Calculated properties

1. Sc7Pb3 (#139): r2SCAN density 6.44 g/cm³, cohesive energy 4.11 eV/atom, states at Fermi level 0.52 per eV per atom
2. Fe3O5 (Cmcm): r2SCAN+U density 4.54 g/cm³, states at Fermi level 0.073 per eV per atom